{"formula": "amorphous indium gallium zinc oxide with an atomic ratio of In:Ga:Zn = 2:1:3", "case": "O atom (bonded to 1 Ga and 2 Zn; 2.39 Å from the defect) at an O vacancy (charge 0; the missing O was bonded to 2 In, 1 Ga and 1 Zn; nearest metals Ga at 1.7 Å, In at 2.1 Å, In at 2.4 Å, Zn at 2.7 Å and Zn at 2.9 Å)", "xc": "r2SCAN", "remark": "not checked against measurements; a learned potential made the glass; it may ionize in a larger cell; with the core hole its sign may differ", "O 1s binding energy shift in the initial-state approximation, relative to the O mean in the pristine film [eV]": -1.13, "O 1s binding energy shift in the initial-state approximation, relative to the same atom without the defect [eV]": 0.17}
{"formula": "silver replacing one host atom in the outermost plane of the copper (111) surface", "xc": "rev-vdW-DF2", "remark": "this method missed its lab check on pure metals", "E_sub (Ag replacing Cu, solid Ag and Cu as references) [eV]": -0.03, "segregation energy E_seg with respect to the same type of site at a depth of 4.1 Å (negative if this site is favoured) [eV]": -0.47}
{"formula": "pristine iridium (111) substrate", "case": "C atom (in C6H18HfN3; bonded to 3 H and N; C-N 1.47 Å; one of 5 alike) of the adsorbed product of the step Hf(NMe2)4 → Hf(NMe2)3* + NMe2*, adsorption density 0.98 nm⁻²", "xc": "PBEsol ΔSCF on r2SCAN+rVV10 geometries", "remark": "its lab check passed, but had no case like this; the product may have lower forms", "binding energy Eb of the carbon 1s level with respect to the Fermi energy after calibration to one experimental line [eV]": 285.22}
{"formula": "dication [Ru(HO₂)(OH)(H₂O)₄]²⁺ in water", "case": "octahedral, triplet, ligand bound by 1 O, protonated at O; ligand, in any protonation state: peroxide", "xc": "ωB97M-V/SMD//B3LYP-D4 with no outer waters", "Ru–O(ligand) WBI": 0.89, "WBI of the Ru–O(hydroxide) bond": 0.93, "lowest Ru–OH2 Wiberg bond index": 0.28, "largest Ru–water Wiberg bond order": 0.38}
{"formula": "gas-phase dissociative attachment (e + CoH(CO)₄ → CO + CoH(CO)₃⁻)", "xc": "r2SCAN-D4//ωB97X-D3(BJ)", "remark": "not checked against measurements; the double hybrid and the other functionals disagree", "thermochemical reaction threshold ΔE(0 K) [eV]": -0.27}
{"formula": "Au", "sg": "Fm-3m", "case": "freestanding 3.06-nm-thick (110)-oriented thin film, 21 monolayers, 300 K, transport along [001]", "xc": "RPBE on rescaled r2SCAN geometries", "remark": "not checked against measurements", "width-normalised Sharvin conductance GSh/W [G₀/nm]": 28.7, "ballistic conductance normalised to cross-sectional area [×10¹⁵ S/m²]": 0.714, "ballistic G/A as a fraction of the bulk value": 0.851, "electrical conductivity normalized to the bulk value for the same constant relaxation time": 0.736}
{"formula": "OSG network (SiCOH) of composition Si₂₇C₁₈O₄₅H₅₄ with 1.5 silicon atoms per CH3 group", "case": "reaction Si-O + HF → Si-F + H-O of one molecule with one Si-O bond, transition state for attack on a representative 1.61 Å Si–O bond, attacked Si coordinated by 4 O, leaving O by 2 Si at 145° to that bond", "xc": "r2SCAN+rVV10", "remark": "the glass is a bond-switching model; the highest of 2 saddles", "imaginary frequency (rest of the glass fixed) [cm⁻¹]": 196, "distance between the attacked Si and the leaving O [Å]": 1.79, "internuclear distance r between the attacked silicon and the fluorine of the attacking molecule [Å]": 1.93, "distance between the F of the molecule and the transferred H [Å]": 1.34, "distance between the leaving-group oxygen and the transferring hydrogen [Å]": 1.07}
{"formula": "baddeleyite-type HfO₂", "case": "Co interstitial defect (Coᵢ), most stable geometry for each charge state", "xc": "HSE06", "remark": "the supercell may bias an open shell's anisotropy; not checked against measurements", "formation energy relative to the unstrained crystal at -1.5% hydrostatic volume strain, charge +1, Fermi energy at the valence band edge [meV]": 113, "formation energy relative to the unstrained crystal at +1.5% hydrostatic volume strain, charge +1, Fermi energy at the valence band edge [meV]": -122, "ΔE_form (-2% biaxial strain, (001) plane, q = +1, EF at VBM) [meV]": 172, "ΔE_form (+2% biaxial strain, (001) plane, q = +1, EF at VBM) [meV]": -193, "formation energy relative to the unstrained crystal at -1% strain under [100] uniaxial stress, charge +1, Fermi energy at the valence band edge [meV]": 24, "formation energy relative to the unstrained crystal at +1% strain under [100] uniaxial stress, charge +1, Fermi energy at the valence band edge [meV]": -27}
{"formula": "a-InGaZnO₄ (cooling rate 3 K/ps)", "case": "O atom (bonded to 1 In, 1 Ga and 1 Zn; 2.41 Å from the defect) at an O vacancy holding two H (charge 0; as two H on metals; the missing O was bonded to 1 In, 1 Ga and 2 Zn; nearest metals Ga at 1.9 Å, Zn at 2.2 Å, In at 2.4 Å, Zn at 2.5 Å and Ga at 3.5 Å)", "xc": "HSE06 on r2SCAN geometries", "remark": "such values missed their lab check; a learned potential made the glass", "NQCC C_Q for ¹⁷O [MHz]": 5.78}
{"formula": "gas-phase reaction Al(iPr-fmd)3 → Al(iPr-fmd)2 + iPr-fmd", "case": "iPr-fmd: N,N'-diisopropylformamidinato", "xc": "r2SCAN-D4//PBE0-D3(BJ)", "remark": "not checked against measurements", "bond strength as the dissociation enthalpy at T = 298 K [kJ mol⁻¹]": 440.8}
{"formula": "Ta₃B₂", "sg": "P4/mbm", "xc": "PBEsol + Boltzmann transport", "remark": "the same calculation in r2SCAN missed its lab check", "ρa(373 K), phonon-limited [μΩ·cm]": 13.8, "ρc(373 K), phonon-limited [μΩ·cm]": 8.14, "directionally averaged electron-phonon resistivity at 373 K [μΩ·cm]": 11.2}
{"formula": "aqueous cleavage of the Si-O bond of SiH-O at a corner of the cage Si4O6, whose other corners bear H (a cluster model of hydrogen silsesquioxane) by water (helped by H3PO4)", "case": "1 M etchant, 3 more waters treated explicitly, associative channel", "xc": "r2SCAN-D4/SMD//B3LYP-D4", "remark": "this method missed its lab check; the change with temperature is unreliable; a lower path may exist", "log₁₀(k_TST/s⁻¹) per bond (80 °C, [etchant] = 1 M)": 3.5, "log₁₀(k_TST/s⁻¹) per bond (160 °C, [etchant] = 1 M)": 3.4}
{"formula": "gaseous WBr3⁻", "case": "quintet, anion of: tungsten tribromide", "xc": "ωB97X-D3(BJ)", "Hirshfeld atomic charge of W [e]": 0.08, "lowest Hirshfeld (stockholder) charge at any one bromine centre [e]": -0.37, "maximum Br partial atomic charge (Hirshfeld) [e]": -0.34, "unpaired spin population on tungsten from Hirshfeld analysis": 3.51, "lowest Hirshfeld spin population among the bromine atoms": 0.14, "highest Br Hirshfeld spin population": 0.17}
{"formula": "uncovered (111) face of CoSi₂ with a terminal silicon–cobalt–silicon trilayer", "case": "Zn atom (in CH3Zn; bonded to C, and to Co of the surface) of reacted ZnMe2 (split into CH3Zn (on Co) and CH3 (on Si)), adsorption density 0.91 nm⁻²", "xc": "PBEsol ΔSCF on r2SCAN+rVV10 geometries", "remark": "its lab check passed, but had no case like this; its calibration, in a metal, may not carry over; other products may be lower", "binding energy Eb of the zinc 2p3/2 level with respect to the Fermi energy after calibration to one experimental line [eV]": 1021.26}
{"formula": "self-trapped holes (peroxide, charge state +2) in amorphous In-Zn-O (In:Zn = 1:2)", "case": "on atoms within a few Å of an O site at the top of the valence band, originally bonded to Zn at 1.93 Å, Zn at 1.97 Å, Zn at 2.00 Å, Zn at 2.03 Å, Fermi level at the conduction band minimum, against the perfect film", "xc": "DD-PBE0", "remark": "a learned potential made the glass; not checked against measurements, and a related check on crystals missed; one site in one model", "energy of formation for charge state +2 [eV]": 3.94}
{"formula": "an O vacancy near the interface of amorphous HfO2 on amorphous InGaZnO4", "case": "2.4 Å into the amorphous InGaZnO4 from interface 1, at a site bonded to 1 Ga + 2 In + 1 Zn", "xc": "HISS", "remark": "one site in one model; one charge is only metastable; includes a wider rearrangement of the stack; not converged with the cell's size; a lower structure may be missing; the same calculation in HSE06 missed its lab check", "(+2/+1) charge transition level above the VBM of amorphous InGaZnO₄ [eV]": 4.61}